First-principles data

c-boron phosphide, Co_i, each chemical potential set to the energy per atom of the pure element | rev-vdW-DF2 with HSE06 band edges (remark: a lower state may be missing; not checked against measurements) | formation energy with Fermi level in mid gap 3.18 eV | most stable charge with Fermi level in mid gap 0.00 e
α-AlF3(01-12) plus one AlF3 unit, reaction Al* + F* + CH4(g) → Al(CH3)* + HF(g) at the added Al atom (originally bonded to 5 F), cell area 1.92 nm² | ωB97M-V//r2SCAN+rVV10 (remark: not checked against measurements) | reaction energy of the ligand's uptake 1.77 eV
NiTaGe (space group Pnma), crystal structure from r2SCAN, cell edges b, a, c in order of increasing length | r²SCAN | product ρλ of resistivity and mean free path (constant mean free path, along a) 13.9 ×10⁻¹⁶ Ω m² | product ρλ of resistivity and mean free path (constant mean free path, along b) 23.7 ×10⁻¹⁶ Ω m² | product ρλ of resistivity and mean free path (constant mean free path, along c) 23.8 ×10⁻¹⁶ Ω m² | product ρλ of resistivity and mean free path (constant mean free path, from the conductivity's mean over directions) 19.2 ×10⁻¹⁶ Ω m²
gas-phase dissociation Si(OMe)3(OEt) → Si(OMe)2(OEt) + OCH3 | ωB97M-V//ωB97X-D3(BJ) (remark: not checked against measurements) | bond dissociation energy at 0 K 5.36 eV
gas-phase dissociation TaEtCl2⁺ (rearranged) → TaCl2⁺ + C2H5 | ωB97M-V//ωB97X-D3(BJ) (remark: not checked against measurements) | dissociation energy at 0 K 3.98 eV
Si36N22C28H54 model of a-SiCN:H at 39 at% H, one CO molecule, at the minimum-energy site of one simulation cell, centre 2.79 Å from the closest atom of the guest-free glass, closest contact C···H = 2.69 Å | PBE0-D3(BJ) on r2SCAN+rVV10 geometries (remark: not checked against measurements; the glass is a bond-switching model; for the intact gas, which may also react with the glass) | solution energy (from the free gas, negative if bound) -0.30 eV
polar orthorhombic Hf0.5Zr0.5O2 (space group 29) with cation-site Sc at 6.25% and compensating O vacancies on 1.56% of the O sublattice, 0 GPa, one Hf15Zr15Sc2O63 quasirandom supercell, spatially uniform +P to −P switching, tetragonal pathway | HSE06 on r2SCAN+rVV10 geometries | calculated band gap (at the transition state) 5.48 eV
gas-phase dissociation SiF3(SMe) → SiF3 + SMe | ωB97M-V//ωB97X-D3(BJ) (remark: not checked against measurements) | bond dissociation energy at 0 K 4.06 eV
amorphous Ga2O3, O atom (neighbours Ga at 1.85 Å (which has 3 O), Ga at 1.91 Å (5 O), Ga at 1.95 Å (5 O); 2.91 Å from the defect) at an O vacancy (charge +1; the missing O was bonded to 3 Ga; nearest metals Ga at 1.7 Å, Ga at 2.0 Å, Ga at 2.3 Å, Ga at 3.1 Å and Ga at 3.6 Å) | r²SCAN (remark: not checked against measurements; a learned potential made the glass; this form is never the stable one in HSE06) | isotropic ¹⁷O hyperfine coupling -51.8 MHz | principal ¹⁷O hyperfine value (smallest in size) -40.2 MHz | principal ¹⁷O hyperfine value (middle in size) -40.4 MHz | principal ¹⁷O hyperfine value (largest in size) -74.8 MHz
pristine Co(0001), reaction Ru(EtCp)2 → C14H17Ru* + H* (by C-H scission; Ru(EtCp)2 = bis(ethylcyclopentadienyl)ruthenium) at a full inhibitor layer of (dimethylamino)trimethylsilane (bound by SiMe3(NMe2) → SiC5H14N* + ½ H2; 2.0 per nm²), 1.47 nm² surface unit cell, gas-phase pressure of 10 Pa | transition-state theory on rev-vdW-DF2//r2SCAN+rVV10 (remark: not checked against measurements; assumes that the H is carried off; the inhibitors move aside, over an unknown barrier; with estimated vibrations) | log10 of the net rate per site in s⁻¹, ignoring competing reactions (150 °C) -3.8 | log10 of the net rate per site in s⁻¹, ignoring competing reactions (250 °C) -3.3 | log10 of the net rate per site in s⁻¹, ignoring competing reactions (350 °C) -2.9
individual Mn atom on a free-standing 1H-WS2 membrane with a hole of one W atom and the six S atoms bonded to it, adsorption site, 74-atom periodic sheet | r2SCAN+rVV10 | highest filled level relative to the vacuum (on the atom's side) -5.61 eV | lowest empty level relative to the vacuum (on the atom's side) -5.46 eV
bare NiSi(010), in the setting Pnma, whose b is the shortest axis, C atom (bonded to H and 2 C, and to Si of the surface; one of 3 alike) of intact adsorbed aniline, coverage 0.89 per nm² | PBEsol ΔSCF on r2SCAN+rVV10 geometries (remark: not checked against measurements; the thin slab distorts; the surface is metastable, as it has a lower form) | core-level C 1s binding-energy shift (relative to C bonded to H and 2 C in gaseous aniline, 1.39 and 1.40 Å from its heavy neighbours, after adding the adsorbate-free surface's work function) -0.37 eV
Cu(111) slab with a single Sb-for-Cu substitution at 2.1 Å depth | rev-vdW-DF2 (remark: this method missed its lab check on pure metals) | substitution energy (Sb taken from gaseous SbH3 minus 3/2 H2, Cu returned to solid Cu) -0.72 eV | segregation energy (from the like site 4.1 Å deep, negative if this site is favored) 0.01 eV
CH3CH* → CH3C* + H* on the N-terminated ε-TaN(10-11) surface | harmonic transition-state theory on rev-vdW-DF2 (remark: this method missed its lab check on barriers) | log10 of the forward rate constant in s⁻¹ (200 °C) 9.9 | log10 of the forward rate constant in s⁻¹ (300 °C) 10.5 | log10 of the forward rate constant in s⁻¹ (400 °C) 10.9 | log10 of the backward rate constant in s⁻¹ (300 °C, per site at unit coverages) 3.3
pristine C54 TiSi2(001), C atom (bonded to 3 H and C) of intact adsorbed GaEt3, at a coverage of 0.64/nm² | PBEsol ΔSCF on r2SCAN+rVV10 geometries (remark: its lab check passed, but had no case like this; the thin slab distorts; the surface is metastable, as it has a lower form; at best metastable, as a reacted form is lower) | core-level C 1s binding energy (from the Fermi level, calibrated to one measured line) 285.00 eV
anatase (titanium dioxide), C_Ti | r²SCAN | unpaired electrons (charge +4) 0.0 | unpaired electrons (charge +3) 1 | unpaired electrons (charge +2) 0.0 | unpaired electrons (charge 0) 0.0
an isolated pair of neutral Ge and Rh atoms, lowest electronic state found, relative to the separate atoms | scalar-relativistic r2SCAN (remark: not checked against measurements) | interaction energy (0.7 Å apart) 652.6 eV | interaction energy (0.8 Å apart) 397.0 eV | interaction energy (0.9 Å apart) 248.2 eV | interaction energy (1 Å apart) 156.4 eV | interaction energy (1.1 Å apart) 97.43 eV | interaction energy (1.2 Å apart) 59.02 eV
methylated silica glass (SiCOH) with three Si atoms per methyl group (simulation cell Si30C10O55H30), reaction Si-O + H2 → Si-H + H-O of one molecule with one Si-O bond, at a typical Si–O–Si linkage of 142°, breaking bond 1.61 Å, target Si bonded to 4 O, leaving O to 2 Si | transition-state theory on r2SCAN+rVV10 (remark: not checked against measurements; the glass is a bond-switching model; no tunnelling or back reaction) | log10 of the prefactor in s⁻¹ (including the zero-point term, 25 °C) 9.0 | log10 of the rate constant in s⁻¹ (once the molecule is beside the bond, 400 °C) -11.2 | log10 of the rate per bond in s⁻¹ (in equilibrium with the gas at 1 bar, 400 °C) -13.5 | log10 of the prefactor in s⁻¹ (including the zero-point term, 400 °C) 9.1 | log10 of the rate constant in s⁻¹ (once the molecule is beside the bond, 900 °C) -2.7 | log10 of the rate per bond in s⁻¹ (in equilibrium with the gas at 1 bar, 900 °C) -4.9
gas-phase reaction Ru(EtCp)2 + C6H5OH → Ru(OC6H5)(EtCp) + EtCpH, second reactant: a molecular model of a phenolic hydroxyl; surface modeled: an oxidised carbon mask, or a resist; EtCpH: 1-ethylcyclopentadiene | PW6B95-D3(BJ)//ωB97X-D3(BJ) (remark: not checked against measurements; the saddle lies below the separated products) | activation enthalpy at 298 K (from separated reactants, singlet path) 185.4 kJ/mol
reaction GeHCl2⁺(g) → GeHCl(g) + Cl⁺(g) | ωB97M-V//ωB97X-D3(BJ) (remark: not checked against measurements) | dissociation energy at 0 K 7.36 eV
the gas-phase reaction SiBr2(CH3)2 → C2H6 + SiBr2 | r2SCAN-D4//PBE0-D3(BJ) (remark: not checked against measurements) | reaction enthalpy at 298 K 217.9 kJ/mol
bare wz-ZnO(10-10), ligand transfer O* + BBr3 → O-BBr2* + Br*, which hands Br to a top Zn atom (originally bonded to 3 O), cell area 1.34 nm² | rev-vdW-DF2//r2SCAN+rVV10 (remark: not checked against measurements) | reaction energy (from the separated reactants to the product) -3.03 eV
low-density amorphous InGaZnO4 (5.53 g/cm³), O atom (bonded to 2 In and 1 Zn; 3.93 Å from the defect) at an O vacancy holding one H (charge +1; as H on metal; the missing O was bonded to 1 In, 1 Ga and 1 Zn; nearest metals Zn at 1.9 Å, In at 2.1 Å, Ga at 2.7 Å, Zn at 3.4 Å and Zn at 3.4 Å) | r²SCAN (remark: not checked against measurements; a learned potential made the glass; includes a lasting rearrangement of the glass; without the cell's charged background, about 0.2 eV higher per unit of positive charge; with the core hole its sign may differ) | initial-state O 1s binding-energy shift (relative to its element's mean in the defect-free film) -0.71 eV | initial-state O 1s binding-energy shift (relative to the same atom without the defect) -0.12 eV
a-SiO2 surface at a coverage of 4.1 OH/nm², band of the torsion of CH3 bonded to N (mixed with the rock of CH3 bonded to N; one mode per cell) at the reacting site before the step O-H* + O-Hf(C5H5)(NMe2)2* → (O)2Hf(C5H5)(NMe2)* + HNMe2 (earlier: HfCp(NMe2)3 binds at O-H and loses NMe2 as HNMe2), simulation cell of 1.5 nm² | r2SCAN+rVV10 (remark: such values missed their lab check in r2SCAN+rVV10; one small patch, and a learned potential made the glass) | harmonic wavenumber 341 cm-1 | harmonic wavenumber with D in place of H 299 cm-1